{"formula": "Al1 In1 N6 Sc4", "sg": "Pm", "xc": "MACE-MPA-0 (machine-learned potential)", "formation energy [eV/atom]": -1.41}
{"formula": "Al2 N1 P1", "sg": "P-6m2", "xc": "r2SCAN", "remark": "doubtful: it includes the strain energy of another functional's geometry", "formation energy [eV/atom]": -0.07}
{"formula": "WMoRh3Al7", "sg": "P312", "xc": "PBE", "formation energy [eV/atom]": -0.37}
{"formula": "Ge2 La3 N3 O4", "sg": "Immm", "xc": "PBE", "formation energy [eV/atom]": -1.77}